Simulation summary

Formula & Symmetry & Case & Method & Remark & Largest host-atom relaxation distance [Å] \\
\hline
α-Mg$_{3}$Sb$_{2}$ & - & neutral interstitial Li, 45 atoms per supercell & DFT-r2SCAN & - & 0.123 \\
low cristobalite (SiO$_{2}$) & - & neutral O interstitial, 24 atoms per supercell & DFT-PBEsol & - & 0.637 \\
WMoSSe3 & P3m1 & neutral Mo interstitial, 24-atom cell & rVV10 & doubtful: the cells may differ in a second way, such as a distortion that only some of them made, so their differences needn't come from the stated change & 1.325 \\
trigonal Mg$_{2}$Pb$_{3}$SnS$_{6}$ & P3m1, no. 156 & neutral S interstitial, 36 atoms per supercell & DFT-PBE & - & 0.819 \\